First-principles data

DFT-r2SCAN gives F at the O position in hexagonal barium ruthenate in P6_3mc (F doping level: 5.56%) an avg. dopant–NN distance (2 neighbors) of 2.163 angstrom.
DFT-r2SCAN predicts that a neutral vacancy on the Ca sublattice in tetragonal CaCu2P2 (calcium copper phosphide) in I4/mmm (25 atoms per supercell) has an electronic density of states near the Fermi level (within about 0.4 eV) of 0.164 states/eV per atom.